bismuth(III) bromide (BiBr3) (C2/m, monoclinic); r²SCAN+rVV10; average frequency weighted by the Bi partial VDOS 80 1/cm; average frequency weighted by the Br partial VDOS 93 1/cm
TaPd2 intermetallic (Immm, orthorhombic); r2SCAN meta-GGA; average frequency weighted by the Ta partial VDOS 120 1/cm; average frequency weighted by the Pd partial VDOS 149 1/cm
hafnium molybdenum silicide HfMoSi (Pnma, orthorhombic); r2SCAN meta-GGA; average frequency weighted by the Hf partial VDOS 128 1/cm; average frequency weighted by the Mo partial VDOS 205 1/cm; average frequency weighted by the Si partial VDOS 354 1/cm
barium aluminum oxide BaAl4O7 (Pmn2_1, orthorhombic); r2SCAN meta-GGA; average frequency weighted by the Ba partial VDOS 74 1/cm; average frequency weighted by the Al partial VDOS 486 1/cm; average frequency weighted by the O partial VDOS 486 1/cm